Relaxed structures from a DFT study of interstitial H near the interface of Si2N2O on Si(001)

They can include metastable forms and reference structures, such as a clean host or a free molecule. Learned potentials proposed many of the starting structures, and made any amorphous part.

A periodic cell (H8N50O25Si161), relaxed in r2SCAN:
244
Lattice="11.5491 0 0 0 11.5491 0 -0.0578 0.2343 28.0609" pbc="T T T"
O 7.347 7.457 0.113
N 11.341 0.218 0.162
N 3.511 3.348 0.35
Si 9.507 3.893 0.718
Si 6.536 11.484 0.668
Si 5.869 7.652 0.835
Si 1.393 0.345 0.886
Si 5.109 3.707 0.92
Si 1.394 7.792 0.872
Si 9.714 0.093 0.984
Si 10.499 7.809 0.973
Si 2.084 4.03 1.136
Si 1.911 9.821 2.034
Si 5.818 1.817 2.104
Si 9.634 5.872 2.062
Si 5.963 9.65 2.095
Si 5.573 5.73 2.167
Si 9.771 9.669 2.245
Si 9.536 2.057 2.256
Si 1.93 6 2.343
Si 1.678 2.097 2.41
Si 7.646 5.83 3.425
Si 3.904 9.766 3.377
Si 3.813 1.926 3.484
Si 7.63 1.995 3.591
Si 11.482 5.79 3.587
Si 7.795 9.622 3.562
Si 0.103 9.756 3.613
Si 11.369 2.054 3.747
Si 3.825 5.94 3.682
Si 3.834 0.054 4.883
Si 3.837 3.894 4.865
Si 7.675 3.955 4.888
Si 7.69 7.711 4.909
Si -0.006 7.776 4.917
Si 3.873 7.905 4.912
Si 7.705 11.586 4.909
Si 11.519 0.084 5.013
Si 11.483 3.966 5.049
Si 5.748 3.954 6.246
Si 1.934 0.082 6.296
Si 5.762 0.07 6.254
Si 9.584 0.059 6.339
Si 1.936 3.911 6.273
Si 9.544 3.96 6.342
Si 1.934 7.798 6.273
Si 5.775 7.814 6.297
Si 9.612 7.762 6.3
Si 5.764 2.023 7.602
Si 1.952 5.843 7.618
Si 5.74 5.858 7.64
Si 1.931 2.01 7.651
Si 9.583 2.013 7.671
Si 9.594 5.863 7.708
Si 1.909 9.711 7.658
Si 5.766 9.736 7.664
Si 9.582 9.688 7.692
Si -0.009 2.015 8.997
Si 3.855 2.038 8.995
Si 7.65 2.023 9.016
Si 0.03 5.821 8.996
Si 3.833 5.84 9.028
Si 7.645 5.864 9.042
Si -0.007 9.705 9.025
Si 3.837 9.73 9.028
Si 7.657 9.736 9.059
Si 0.027 7.745 10.34
Si -0.003 0.108 10.367
Si 3.845 0.145 10.374
Si 7.652 0.133 10.413
Si 0.017 3.911 10.404
Si 3.828 3.919 10.421
Si 7.655 3.923 10.411
Si 3.832 7.778 10.354
Si 7.625 7.796 10.387
Si 9.618 7.739 11.626
Si 9.617 0.117 11.712
Si 1.927 0.183 11.738
Si 9.615 3.901 11.737
Si 1.936 7.792 11.734
Si 5.725 0.148 11.797
Si 1.918 3.908 11.834
Si 5.735 3.916 11.807
Si 5.701 7.779 11.767
Si 9.616 9.667 12.928
Si 9.561 5.858 13.029
Si 1.936 9.785 13.006
Si 5.721 5.847 13.148
Si 1.932 5.885 13.133
Si 5.647 9.735 13.079
Si 9.666 1.995 13.152
Si 1.932 2.004 13.292
Si 5.735 2.038 13.264
Si 7.674 9.548 14.207
Si -0.009 9.837 14.264
Si 11.471 5.974 14.355
Si 7.759 1.952 14.516
Si 7.678 5.779 14.456
Si 3.73 9.81 14.512
Si 3.833 5.847 14.572
Si -0.028 2.078 14.665
Si 3.839 2.022 14.763
Si 11.473 7.978 15.599
Si 7.76 11.381 15.577
Si 7.596 7.741 15.723
Si -0.015 4.193 15.842
Si 3.723 7.859 15.797
Si 7.829 3.896 15.89
Si 11.406 11.544 15.883
Si 3.801 4.023 16.135
Si 4.042 11.575 16.136
Si 9.551 8.217 16.898
Si 6.04 10.637 16.915
Si 1.721 7.871 17.067
Si 5.661 8.146 17.068
Si 5.92 3.629 17.216
Si 9.403 11.131 17.189
Si 9.725 4.415 17.318
Si 1.752 4.624 17.353
Si 1.424 11.183 17.539
N 3.068 11.662 17.606
O 9.326 1.009 18.041
N 1.611 6.298 18.002
N 1.54 9.429 17.971
N 9.134 9.587 18.057
N 6.15 2.126 18.219
H 10.032 3.345 18.291
Si 9.775 6.573 18.448
O 5.345 7.218 18.42
O 1.375 3.538 18.532
N 6.315 4.635 18.627
Si 6.275 0.438 18.736
N 8.262 7.142 19.067
Si 3.455 0.267 19.334
Si 1.416 2.125 19.397
Si 5.482 5.914 19.401
Si 8.877 1.462 19.526
Si 6.605 3.195 19.503
Si 8.323 8.827 19.483
N 11.015 7.045 19.634
N 4.99 11.212 19.639
N 3.16 1.941 19.709
Si 1.109 6.551 19.668
Si 1.577 9.43 19.673
N 7.574 0.432 19.907
N 4.055 5.078 19.892
H 7.893 6.651 19.877
O 6.845 9.348 19.937
N 8.193 2.99 20.028
O 0.058 9.659 20.2
N 2.125 7.908 20.278
N 2.467 10.745 20.334
O 10.115 1.192 20.519
Si 3.96 3.283 20.466
O 5.541 2.954 20.722
N 1.333 5.338 20.795
O 6.229 6.411 20.821
Si 10.826 8.348 20.761
Si 5.568 9.999 20.765
N 0.712 2.539 20.999
N 9.212 8.731 20.966
Si 3.019 5.414 21.199
N 4.75 8.576 21.411
Si 7.537 0.29 21.622
Si 10.786 2.106 21.684
Si 8.354 3.232 21.745
Si 3.094 8.106 21.735
N 3.027 3.792 21.776
Si 1.31 3.924 21.782
O 9.95 3.515 21.895
N 6.088 11.076 22.03
Si 5.912 7.417 22.093
Si 2.417 10.857 22.058
H 7.515 4.346 22.173
O -0.03 8.066 22.194
N 8.765 10.94 22.361
N 8.028 1.72 22.54
N 3.103 6.555 22.46
Si 8.688 9.257 22.503
O 3.652 11.732 22.539
O 1.099 11.5 22.703
N 7.173 8.434 22.752
N 2.535 9.316 22.796
Si 5.127 0.307 23.179
N 10.743 1.411 23.278
N 5.191 2.013 23.372
H 6.078 2.492 23.427
Si 9.142 0.676 23.453
N 0.825 4.275 23.455
N 5.398 6.367 23.464
H 6.774 8.763 23.633
Si 11.102 8.03 23.753
Si 0.835 1.054 23.87
O 7.96 6.018 23.879
N 9.746 9.087 23.93
N 2.226 2.088 23.958
Si 3.79 5.955 23.964
N 10.527 6.471 23.984
Si 3.903 2.592 24.281
N 3.509 4.292 24.378
Si 11.334 5.092 24.468
Si 2.212 9.369 24.482
Si 1.915 3.642 24.64
Si 6.533 5.935 24.614
N 0.935 8.206 24.773
H 1.82 10.704 24.817
N 5.329 11.348 24.792
Si 9.21 5.894 24.854
N 8.509 11.513 24.931
N 9.896 4.314 25.039
H 5.152 10.399 25.095
O 6.55 4.432 25.225
Si 9.216 9.99 25.298
O 0.591 0.659 25.437
N 3.224 6.744 25.399
O 3.492 9.263 25.56
O 6.435 7.075 25.782
N 0.644 5.58 25.926
Si 1.533 6.998 25.861
N 4.146 2.093 25.966
Si 5.41 0.957 26.053
N 6.869 1.922 26.135
O 8.092 9.143 26.124
N 9.804 1.693 26.315
N 1.645 3.265 26.316
O 8.904 6.624 26.276
O 10.431 10.452 26.288
Si 8.26 0.946 26.378
Si 10.998 0.441 26.533
Si 9.78 3.385 26.457
Si 6.885 3.588 26.598
Si 7.699 7.662 26.618
Si 3.577 7.974 26.573
Si 2.953 2.453 27.132
Si 0.8 4.428 27.259
N 2.022 7.743 27.348
N 8.382 3.835 27.368
O 5.452 11.638 27.444
O 5.807 4.222 27.584
H 10.02 8.184 27.628
N 10.806 3.937 27.708
O 4.736 8.105 27.664
O 2.411 1.035 27.779
N 8.144 0.274 28.017

A periodic cell (H17N100O50Si322, charge +1), relaxed in HSE06:
489
Lattice="11.5491 11.5491 0 -11.5491 11.5491 0 -0.0578 0.2343 28.0609" pbc="T T T"
O -4.233 7.493 0.09
O 7.362 7.481 0.114
N -0.215 0.226 0.155
N -0.224 11.778 0.176
N -8.038 14.896 0.381
N 3.504 14.884 0.373
Si -2.044 3.899 0.744
Si -5.016 11.501 0.66
Si 6.545 11.505 0.686
Si -2.042 15.458 0.728
Si -5.703 7.671 0.826
Si 5.897 7.635 0.87
Si 1.376 7.778 0.921
Si -10.166 11.896 0.888
Si 1.379 11.892 0.9
Si -6.44 15.252 0.95
Si 5.1 15.254 0.94
Si 1.374 19.345 0.877
Si -1.065 7.807 1.009
Si -1.848 11.653 0.988
Si 9.713 11.653 0.979
Si -1.066 19.363 1.005
Si 2.082 15.58 1.147
Si 2.086 4.026 1.166
Si -9.652 9.822 2.039
Si -1.924 5.87 2.093
Si -5.597 9.663 2.092
Si 5.964 9.654 2.101
Si 1.895 9.819 2.053
Si -5.738 13.359 2.12
Si 5.816 13.369 2.129
Si -1.921 17.422 2.089
Si 5.592 5.719 2.202
Si 5.566 17.29 2.167
Si -2.017 2.056 2.268
Si -1.792 9.679 2.258
Si -2.018 13.613 2.261
Si 1.925 17.554 2.346
Si -1.785 21.233 2.257
Si 1.672 2.089 2.423
Si 1.922 5.991 2.38
Si 1.674 13.645 2.419
Si -3.919 5.829 3.436
Si -7.654 9.768 3.379
Si 3.9 9.765 3.382
Si -7.744 13.464 3.492
Si 3.806 13.472 3.493
Si -3.9 17.368 3.457
Si -0.076 5.783 3.61
Si -3.77 9.621 3.565
Si 7.789 9.624 3.571
Si 0.089 9.754 3.625
Si -3.922 13.541 3.598
Si 7.629 13.544 3.606
Si -0.067 17.336 3.594
Si 0.097 21.305 3.62
Si 3.828 5.936 3.7
Si 3.82 17.492 3.685
Si -0.187 2.049 3.758
Si -0.187 13.598 3.752
Si 3.83 3.883 4.87
Si -3.883 3.954 4.897
Si -3.872 7.71 4.913
Si -0.02 7.772 4.926
Si -7.685 7.906 4.915
Si 3.865 7.905 4.92
Si -7.724 11.596 4.892
Si -3.854 11.581 4.912
Si 3.828 11.599 4.89
Si 7.699 11.584 4.918
Si 3.831 15.443 4.866
Si -3.877 15.49 4.904
Si -3.863 19.26 4.917
Si -0.012 19.322 4.918
Si -0.035 0.08 5.02
Si -0.04 11.63 5.02
Si -0.076 3.957 5.064
Si -0.068 15.507 5.051
Si -5.81 15.486 6.249
Si 5.74 15.497 6.25
Si 1.929 3.897 6.277
Si -2.017 3.953 6.348
Si -5.785 7.807 6.302
Si -1.953 7.755 6.303
Si 1.922 7.789 6.275
Si 5.769 7.808 6.3
Si -9.624 11.623 6.303
Si -5.795 11.609 6.257
Si -1.977 11.597 6.339
Si 1.925 11.622 6.297
Si 5.756 11.614 6.257
Si 9.58 11.601 6.34
Si -2.005 15.491 6.343
Si 1.931 15.452 6.274
Si -1.941 19.306 6.299
Si 1.925 19.341 6.275
Si 1.936 5.831 7.616
Si 5.728 5.843 7.631
Si 1.922 13.549 7.648
Si -5.796 13.556 7.608
Si 5.76 13.565 7.604
Si 1.943 17.384 7.618
Si 5.733 17.398 7.645
Si 1.921 1.999 7.657
Si -1.975 5.856 7.711
Si -9.651 9.702 7.662
Si -5.793 9.725 7.669
Si -1.982 9.678 7.693
Si 1.896 9.701 7.657
Si 5.759 9.728 7.664
Si 9.578 9.681 7.69
Si -1.976 13.544 7.671
Si 9.581 13.552 7.668
Si -1.959 17.399 7.694
Si -0.019 2.003 9.001
Si 0.009 5.8 8.988
Si 3.821 5.823 9.015
Si -7.723 9.718 9.028
Si -0.023 9.689 9.018
Si 3.827 9.717 9.019
Si -3.909 13.545 9.016
Si -0.021 13.548 8.989
Si -7.705 13.573 8.998
Si 3.847 13.573 8.987
Si 7.654 13.562 9.009
Si -3.906 17.381 9.016
Si 0.017 17.359 8.988
Si 3.824 17.375 9.025
Si -0.018 21.244 9.026
Si -3.917 5.853 9.056
Si -3.903 9.721 9.064
Si 7.656 9.724 9.052
Si 0.002 7.723 10.323
Si 3.82 7.76 10.334
Si 7.63 7.76 10.345
Si 0.014 19.281 10.335
Si 3.823 19.314 10.35
Si -0.015 0.095 10.371
Si 0.001 3.897 10.406
Si -3.936 7.789 10.403
Si -0.021 11.641 10.357
Si -7.716 11.677 10.376
Si -3.91 11.659 10.423
Si 3.836 11.678 10.361
Si 7.657 11.673 10.401
Si -3.897 15.447 10.397
Si -0.002 15.446 10.388
Si -7.732 15.457 10.415
Si 3.822 15.451 10.411
Si 7.665 15.452 10.416
Si -1.94 7.722 11.635
Si -1.949 19.256 11.61
Si 5.715 7.734 11.71
Si 1.913 7.759 11.697
Si -1.943 11.643 11.715
Si -9.634 11.714 11.737
Si 1.91 11.71 11.713
Si 9.609 11.653 11.72
Si -1.945 15.42 11.732
Si 1.927 19.319 11.722
Si -1.931 3.888 11.766
Si 1.905 3.9 11.825
Si -5.871 7.77 11.778
Si -5.845 11.68 11.807
Si 5.727 11.682 11.767
Si -5.816 15.444 11.784
Si 1.899 15.436 11.803
Si 5.738 15.431 11.787
Si -1.938 9.647 12.938
Si -1.975 21.184 12.907
Si 1.894 9.745 12.95
Si 5.68 9.688 12.988
Si -9.649 9.76 12.996
Si -1.999 17.38 13.018
Si -1.971 5.854 13.058
Si 1.92 5.873 13.122
Si -5.931 9.728 13.109
Si -5.818 17.373 13.112
Si 1.92 17.404 13.105
Si 5.743 17.362 13.115
Si -1.885 1.973 13.182
Si -1.888 13.517 13.154
Si -9.631 13.542 13.277
Si 1.895 13.536 13.253
Si -5.816 13.58 13.254
Si 5.729 13.559 13.251
Si -3.889 9.536 14.214
Si 7.651 9.544 14.206
Si -0.059 21.31 14.226
Si 3.761 9.709 14.337
Si -0.013 9.822 14.273
Si -0.085 17.47 14.335
Si -0.057 5.987 14.392
Si -3.881 17.32 14.444
Si -3.873 5.769 14.458
Si 3.845 5.815 14.521
Si -3.801 13.49 14.509
Si 7.742 13.493 14.529
Si 3.848 17.326 14.498
Si -7.897 9.767 14.555
Si -0.006 2.052 14.686
Si 3.799 13.522 14.697
Si -7.724 13.596 14.733
Si -0.035 13.56 14.668
Si -3.795 11.372 15.578
Si 7.684 11.371 15.595
Si -0.071 19.459 15.595
Si -3.932 7.733 15.728
Si 3.77 7.822 15.719
Si -0.015 8 15.663
Si -3.959 19.288 15.712
Si -0.023 15.69 15.824
Si 3.764 19.302 15.751
Si -3.736 3.895 15.901
Si 0.008 4.196 15.868
Si 3.822 11.441 15.915
Si -0.075 11.486 15.94
Si -3.732 15.437 15.875
Si -0.148 23 15.854
Si 3.807 4.036 16.124
Si 3.802 15.524 16.081
Si -7.513 11.645 16.154
Si -1.981 8.221 16.911
Si -5.53 10.624 16.918
Si 5.872 10.676 16.902
Si -2.008 19.74 16.893
Si 5.655 8.156 17.049
Si -9.788 10.686 17.008
Si 1.78 19.203 17.007
Si 1.854 7.896 17.089
Si -5.878 8.131 17.058
Si -2.124 11.12 17.178
Si 9.365 11.097 17.206
Si -5.632 15.186 17.211
Si 5.893 15.203 17.226
Si -1.824 4.427 17.319
Si 1.855 11.112 17.268
Si -1.835 15.953 17.296
Si 1.769 16.093 17.306
Si 1.786 4.701 17.364
N -8.576 11.696 17.619
N 1.753 20.767 17.886
N 1.687 6.355 18.036
N 1.909 9.462 17.989
N -2.428 9.591 18.045
N 9.102 9.561 18.039
O -2.229 12.55 18.018
N 1.631 17.736 18.009
O 9.337 12.51 18.065
N -5.42 13.682 18.212
H -1.524 3.342 18.275
N 6.096 13.729 18.255
H -1.531 14.89 18.273
O -6.214 7.244 18.427
O 5.334 7.212 18.393
Si -1.8 18.103 18.445
Si -1.763 6.59 18.472
O 1.446 14.992 18.485
O 1.408 3.679 18.587
N 1.941 12.196 18.625
N -5.239 16.185 18.623
N 6.3 16.224 18.622
Si -5.298 12 18.738
Si 6.167 12.036 18.733
H 0.747 1.247 18.884
N -3.274 7.163 19.087
N -3.301 18.686 19.081
Si -8.146 11.842 19.34
Si 5.484 5.924 19.393
Si 5.506 17.509 19.427
Si 1.447 2.364 19.537
Si 8.289 8.83 19.469
Si -3.222 8.853 19.48
Si -2.668 13.007 19.5
Si 8.856 13.012 19.529
Si 1.718 13.732 19.451
Si -4.939 14.744 19.494
Si 6.636 14.797 19.503
N -6.601 11.236 19.631
N 4.866 11.212 19.604
N -0.542 18.544 19.622
Si 1.618 20.931 19.599
Si 1.128 6.589 19.7
N -0.521 7.056 19.652
Si 1.664 9.473 19.695
Si 3.327 11.892 19.725
N -8.407 13.529 19.733
Si 1.101 18.052 19.665
N 4.069 5.079 19.904
H -3.637 6.685 19.905
O -4.706 9.384 19.927
O 6.814 9.386 19.914
N -3.988 12.002 19.895
N 7.5 12.026 19.889
H -3.668 18.202 19.894
O 0.089 9.662 20.049
N 3.365 13.6 19.98
N -3.339 14.543 19.987
N 8.228 14.566 19.994
N 4.106 16.68 19.998
O 0.061 21.14 19.994
N 2.117 7.932 20.339
N -9.153 10.761 20.283
N 2.124 19.427 20.277
O -1.395 12.742 20.456
O 10.11 12.78 20.52
Si -7.564 14.863 20.496
N 2.537 10.633 20.625
Si -0.69 8.405 20.737
Si 5.516 10.007 20.75
O -5.99 14.509 20.724
Si 4.114 14.963 20.667
Si -0.728 19.897 20.695
N 1.35 5.38 20.834
O 6.215 6.429 20.816
O -5.28 6.473 20.825
Si -5.982 10.029 20.764
O 5.7 14.653 20.834
N 1.347 16.851 20.797
N -2.308 8.795 20.948
N -2.33 20.329 20.925
N 0.816 14.04 20.97
N 0.698 2.64 21.077
Si 3.038 5.441 21.208
Si 3.004 17.029 21.247
N -6.808 8.608 21.416
N 4.739 8.585 21.422
Si -4.012 11.877 21.613
Si 7.484 11.87 21.605
Si -0.7 13.634 21.62
Si -0.79 2.15 21.698
Si -3.125 14.802 21.692
Si 8.338 14.807 21.724
Si 3.085 19.687 21.744
N 3.035 3.822 21.796
Si 3.094 8.122 21.796
O -1.518 15.054 21.792
Si 1.357 15.447 21.813
O -1.624 3.547 21.91
Si 1.318 4.001 21.866
N 3.072 15.44 21.891
Si -9.162 10.886 22.024
N -5.466 11.12 22.017
N 6.018 11.122 21.997
H -4.014 4.395 22.146
Si 5.902 7.429 22.096
Si -5.635 7.454 22.1
H -3.911 15.952 22.124
O -0.052 19.679 22.148
O -0.029 8.183 22.205
Si 2.426 10.766 22.3
N 8.71 10.968 22.345
N -2.789 10.977 22.353
N 3.127 6.558 22.476
Si -2.849 9.293 22.491
Si 8.683 9.283 22.472
O -7.904 11.748 22.472
N -3.492 13.311 22.505
N 8.004 13.294 22.515
N 3.071 18.163 22.503
N 7.176 8.448 22.723
N -4.375 8.479 22.736
O -10.455 11.566 22.673
N -9.045 9.357 22.774
O 3.612 11.711 22.76
O 1.082 11.422 22.858
N 2.597 9.235 22.985
Si -6.448 11.886 23.161
Si 5.134 11.865 23.239
N -0.785 12.983 23.235
N -0.828 1.43 23.272
Si -2.392 12.265 23.43
Si 9.116 12.25 23.433
N -6.381 13.587 23.372
N 5.166 13.578 23.39
H -5.496 14.07 23.39
H 6.049 14.065 23.44
N 0.829 4.325 23.512
N -6.161 6.386 23.456
N 5.4 6.396 23.484
N 0.814 15.824 23.452
H -4.767 8.828 23.611
H 6.8 8.759 23.618
Si -0.458 19.604 23.714
Si -0.45 8.076 23.769
Si 0.821 1.094 23.865
O -3.597 6.046 23.867
N -1.815 9.124 23.929
Si 0.824 12.633 23.904
O -3.594 17.586 23.881
N -1.809 20.67 23.897
Si 3.79 5.979 23.988
N -1.018 6.508 23.99
N -9.337 13.68 23.967
N 2.201 13.685 23.967
Si 3.782 17.531 23.986
N -1.023 18.042 23.962
Si -7.659 14.167 24.296
Si 3.876 14.158 24.308
N 3.508 4.318 24.408
N 3.502 15.872 24.438
Si -0.222 16.657 24.447
Si -0.223 5.134 24.513
Si 2.177 20.942 24.467
Si -5.019 5.974 24.613
Si 2.212 9.346 24.644
Si -5.012 17.52 24.633
Si 1.915 3.676 24.688
Si 1.9 15.238 24.679
N 0.921 19.76 24.74
Si -2.35 5.937 24.847
H -9.805 10.72 24.786
N -6.255 11.378 24.775
N 5.415 11.36 24.836
Si -2.338 17.475 24.847
N 0.885 8.223 24.86
H 1.808 10.69 24.939
N -3.03 11.568 24.915
N 8.514 11.551 24.922
N -1.657 15.897 25.036
N -1.664 4.363 25.063
H -6.461 10.439 25.085
H 5.205 10.422 25.148
Si -2.343 10.037 25.29
Si 9.218 10.025 25.276
O -5.002 16.028 25.26
O 6.56 16.037 25.259
N 3.201 6.785 25.406
O -10.969 12.246 25.427
N 3.219 18.34 25.403
O 0.575 12.252 25.463
O -8.109 9.307 25.56
O 3.48 9.289 25.727
O -5.124 7.139 25.751
O 6.45 7.123 25.784
Si 1.525 18.565 25.842
Si 1.513 7.003 25.905
N 0.681 17.112 25.887
N 0.642 5.579 25.964
Si -6.141 12.533 26.044
N 4.128 13.635 25.977
N -7.412 13.662 25.974
O -3.468 9.196 26.116
O 8.111 9.173 26.115
Si 5.423 12.536 26.08
N -4.684 13.5 26.132
N 6.872 13.509 26.146
N 1.648 3.276 26.349
O -2.668 6.678 26.258
O -1.138 10.492 26.289
N -1.749 13.282 26.326
N 9.799 13.277 26.319
N 1.639 14.811 26.341
O -2.634 18.212 26.264
O -1.116 22.032 26.262
Si -3.29 12.532 26.378
Si 8.261 12.525 26.38
Si -1.778 3.42 26.475
Si 10.989 12.02 26.526
Si -1.774 14.975 26.461
Si -3.869 7.716 26.601
Si -0.568 12.022 26.551
Si -4.666 15.162 26.614
Si 6.889 15.172 26.618
Si -3.835 19.248 26.62
Si 3.541 19.568 26.577
Si 3.566 7.945 26.65
Si -8.594 14.01 27.157
Si 2.942 13.995 27.154
Si 0.797 4.429 27.295
Si 0.804 15.99 27.263
N 1.982 19.314 27.338
N -3.168 3.865 27.393
N 2.012 7.697 27.407
O -6.089 11.66 27.43
N -3.167 15.412 27.377
O 5.452 11.684 27.476
O -5.742 15.764 27.616
O 5.797 15.767 27.606
N -0.749 3.947 27.73
O 4.729 8.014 27.731
O -6.851 8.132 27.67
H -1.533 8.169 27.66
N -0.75 15.534 27.706
H -1.542 19.733 27.66
O -9.141 12.591 27.793
O 2.397 12.58 27.796
N -3.409 11.85 28.013
N 8.145 11.845 28.016
